Calculated properties

diffusion of the Co self-interstitial along the coincidence interface of B20 CoSi(001) with two sheets of graphene (4:15 surface unit cell match, twist angle 15°, graphene strain 0.8% and -3%) was studied in r2SCAN+rVV10 (remark: the same calculation in r2SCAN missed its lab check; an idealized interface; the host has moments that may be an artifact; not relaxed in its magnetic state; the interface was relaxed in a higher electronic state), where its energy change on moving the defect from bulk CoSi to the boundary (negative if energetically favourable) equals -4.29 eV.